DFT results

HSE06 run on tetragonal K2AlF5(101) surface (space group No. 123), terminated by half a plane of KF over 2 F, from the bulk band edges finished: ionization energy = 8.94 eV
r2SCAN+U run on VO2 (space group Pnma), neutral V vacancy, V-rich finished: variation of the total magnetic moment = -5 μ_B